When Pb2Ta15O32 [R-3] is calculated with MACE-MPA-0 (machine-learned potential), the volume is 13 Å³/atom. We ran DFT (PBEsol) on NaLa2TlSe2S2 [P2/m] and found that its mean electron effective mass is 0.77 m_e. We ran rVV10 on HfZrVTe6 [Cm] and found that its volume is 30 Å³/atom. We ran DFT (PBEsol) on a neutral N vacancy (site 1 of 3) in In2Al2N3P [Pm] (32-atom cell, from the pure elements) and found that its formation energy is 1.0 eV. We ran HSE06+D3(BJ) on a sheet of SnAsSe3 [P63mc] (1 layer) and found that its calculated band gap is 0.0 eV. When an Ir substitutional on Rh (IrRh) (site 1 of 2) in RhSi3As2 [P1] (site fraction 1/6) is calculated with DFT (PBEsol), the substitution energy is 0.1 eV. We ran r2SCAN+SOC on the Nb5V (100) surface [C2/m] (4.8 Å thick film) and found that its work function is 3.6 eV. We ran r2SCAN meta-GGA on Sn substituting for Sc in Ra2ScCuO4 [P4/mmm] (1 in 4) (remark: doubtful) and found that its net spin moment of the cell is 0.926 μB. When the heazlewoodite-type Ni3Se2 (10-10) surface (6.9 Å thick film) is calculated with r2SCAN+rVV10, the surface energy is 1.2 J/m2. When a neutral Cd vacancy (VCd) (site 5 of 6) in Cd6ZnS2Se5 [R3m] (cell size N_atoms = 42) is calculated with DFT-LDA, the calculated widest gap near the Fermi level is 0.501 eV and the calculated gap between filled and empty levels is 0.000 eV. When a neutral V vacancy (4-fold site) in V4C3 [Cmmm] (28-atom cell) is calculated with HISS, the density of states within about 0.4 eV of the Fermi level is 0.400 states/eV per atom. When a neutral Pt vacancy (VPt) in La2PtAl3 [R-3m] (cell size N_atoms = 24) is calculated with HSE06 hybrid DFT, the density of states within about 0.4 eV of the Fermi level is 0.460 states/eV per atom.